{"formula": "HfS₂ monolayer on a polar CuBiP₂S₆ monolayer", "case": "√3×√3 HfS₂ on the Cu-free side of the 1×1 polar layer, rotated 30°, polar layer strained to match and polarized away from the interface", "xc": "optB86b-vdW", "remark": "not checked against measurements", "ΔE_v (HfS₂ edge minus polar-layer edge) [eV]": -0.130, "valence-band maximum (VBM) energy of HfS₂ aligned to the vacuum beneath the polar layer [eV]": -6.157, "conduction band offset ΔE_c (HfS₂ minus polar layer) [eV]": -1.015, "HfS₂ CBM referenced to the vacuum level on the polar-layer side [eV]": -4.963}
{"formula": "initially bare Si(100), with buckled dimers (p(2×2)), after adding 10.2 Cl per nm²", "case": "one impact of a neutral 25 eV Ar atom, incident along the normal, on a line that passes 1.95 Å from Cl 1.1 Å below the top and 1.75 Å from Si 4.3 Å below the top, slab at 0 K", "xc": "r2SCAN+rVV10 on r2SCAN geometries", "remark": "not checked against measurements; a longer run might end differently; one trajectory, not a mean", "reaction energy for initial slab + free projectile → relaxed slab + outgoing species at rest [eV]": 0.91}